First-principles data

1. a-InGaZnO4 model prepared by cooling at 3 K/ps, In atom (bonded to 6 O; 3.19 Å from the defect) at interstitial H (charge -1; as H on metal; nearest metals Ga at 1.6 Å, Zn at 1.8 Å, Zn at 2.5 Å, Ga at 2.6 Å and Zn at 2.7 Å): HSE06 on r²SCAN geometries (remark: such values missed their lab check, which had only other elements; a learned potential made the glass; usually not the lowest form at this charge) nuclear quadrupole interaction constant C_Q(¹¹⁵In) 315 MHz